Simulation summary

crystal & case & functional & remark & result \\
\hline
Pca2₁ Hf0.5Zr0.5O2 with Sc on 12.5% and Mo on 6.25% of the cation sites & stress-free, one quasi-random Hf13Zr13Sc4Mo2O64 cell, lowest unconstrained path found for polarization reversal in 32 formula units & r2SCAN+rVV10 & not checked against measurements & switching barrier 26.4 meV per formula unit \\
AlN (wurtzite), B content 12.5% and Gd content 12.5% of cation sites & stress-free, one quasi-random Al36B6Gd6N48 cell, uniform polarization reversal through the layered hexagonal structure & r2SCAN+rVV10 & not checked against measurements & switching barrier 291.7 meV per formula unit; energy of the reversed state relative to the start, with the dopants left in place -21.3 meV per formula unit \\
Ti-substituted Pca2₁ HfO2, 12.5% of cation sites & (111) film at 0% biaxial strain, one quasi-random Hf28Ti4O64 cell, uniform polarization reversal with the polar and spacer layers swapping roles & r2SCAN meta-GGA & not checked against measurements & switching barrier 34.0 meV per formula unit; energy of the reversed state relative to the start, with the dopants left in place -0.9 meV per formula unit; spontaneous polarization (half the charge switched along c) 49.8 μC/cm² \\
lanthanum-doped ZrO2 in the polar Pca2_1 phase, La on 6.25% of cation sites with compensating V_O on 1.56% of O sites & (001) film at 0% biaxial strain, one quasi-random Zr30La2O63 cell, uniform polarization reversal through the tetragonal structure & DFT (PBEsol) & not checked against measurements & switching barrier 40.5 meV per formula unit; energy of the reversed state relative to the start, with the dopants left in place 34.7 meV per formula unit; spontaneous polarization (half the charge switched along c) 45.7 μC/cm² \\